First-principles data

Te0.63Sb0.37 glass by r2SCAN with HSE06's shift (remark: a learned potential made the glass) => n (λ = 1550 nm) 5.182
Hf0.53La0.19Y0.19Si0.09O1.81 glass by r2SCAN+rVV10 (remark: a learned potential made the glass) => density (d) 7.453 g cm⁻³, Young's modulus (Y) 119.290 GPa, mean cation coordination number 6.312, bond length (mean) 2.213 Å, ΔEf -3.716 eV atom⁻¹
O-Al-Hf glass (25 at.% Al and 12.5 at.% Hf, balance O), Ni-on-Al substitution (Ni_Al), avg. over sites by HSE06 hybrid DFT (remark: this method missed its lab check; a learned potential made the glass) => vertical level position in the gap measured from EV, charge change -2 to -1 2.93 eV, E_CBM − ε_vert(-2→-1) 2.80 eV
Zn0.46In0.31Al0.23O1.27 glass by r2SCAN+rVV10 (remark: a learned potential made the glass) => density (d) 5.463 g cm⁻³, Young's modulus (Y) 105.078 GPa, mean cation coordination number 4.685, bond length (mean) 2.010 Å, ΔEf -2.021 eV atom⁻¹
Ge0.41Se0.34Sb0.25 glass by r2SCAN+rVV10 (remark: a learned potential made the glass; this method failed its lab check; its conductivities tend to be low) => Allen–Feldman (AF) thermal conductivity at T = 300 K 0.179 W/mK, α(300 K) 0.125 mm²/s
Al0.5Si0.25Y0.25O1.63 glass by r2SCAN meta-GGA (remark: a learned potential made the glass) => static relative permittivity 9.101
Hf0.82Si0.13Y0.05O1.98 glass by r2SCAN+rVV10 (remark: a learned potential made the glass; this method failed its lab check; its conductivities tend to be low) => harmonic (Allen-Feldman) thermal conductivity at 100 K 0.384 W/mK, harmonic (Allen-Feldman) thermal conductivity at 150 K 0.527 W/mK, harmonic (Allen-Feldman) thermal conductivity at 200 K 0.635 W/mK, harmonic (Allen-Feldman) thermal conductivity at 250 K 0.713 W/mK, harmonic (Allen-Feldman) thermal conductivity at 400 K 0.843 W/mK, harmonic (Allen-Feldman) thermal conductivity at 500 K 0.883 W/mK
B-C glass (20 at.% C, balance B, 1.972 g/cm3) by r2SCAN+rVV10 (remark: a learned potential made the glass; this method failed its lab check; its conductivities tend to be low) => harmonic (Allen-Feldman) thermal conductivity at 600 K 1.79 W/mK
Zr0.69Nb0.21Ge0.05Te0.05O2.1 glass by r2SCAN+rVV10 (remark: a learned potential made the glass) => constant-volume specific heat (harmonic approximation, 500 K) 0.546 J/g·K, constant-volume specific heat (harmonic approximation, 600 K) 0.564 J/g·K
Ta0.6Pb0.27Bi0.13O1.96 glass by r2SCAN+rVV10 (remark: a learned potential made the glass) => density (d) 8.094 g cm⁻³, Young's modulus (Y) 64.074 GPa, mean cation coordination number 5.780, bond length (mean) 2.176 Å, ΔEf -2.560 eV atom⁻¹
amorphous Si93Mg7 oxynitride with 18% N by r2SCAN meta-GGA (remark: a learned potential made the glass) => formation energy E_f -2.495 eV atom⁻¹
Te0.51As0.29Sb0.2 glass by r2SCAN+rVV10 (remark: a learned potential made the glass; this method failed its lab check; its conductivities tend to be low) => harmonic (Allen-Feldman) thermal conductivity at 100 K 0.131 W/mK, harmonic (Allen-Feldman) thermal conductivity at 150 K 0.136 W/mK, harmonic (Allen-Feldman) thermal conductivity at 200 K 0.138 W/mK, harmonic (Allen-Feldman) thermal conductivity at 250 K 0.139 W/mK, harmonic (Allen-Feldman) thermal conductivity at 400 K 0.140 W/mK, harmonic (Allen-Feldman) thermal conductivity at 500 K 0.140 W/mK